DFT results

formula, system, theory, remark, "removal energy at the easiest site found, with any ligands taken from the surface [eV]"
"O-covered 4H-SiC(11-20) (bare starting surface, 14.9 O nm⁻²)", "removal of one surface atom as SiO(g), surface area of 1.07 nm² per cell", RPBE//r²SCAN+rVV10, "not checked against measurements; a lower structure may exist; a rebuilt layer, which a real surface needn't reach; an upper bound", 5.51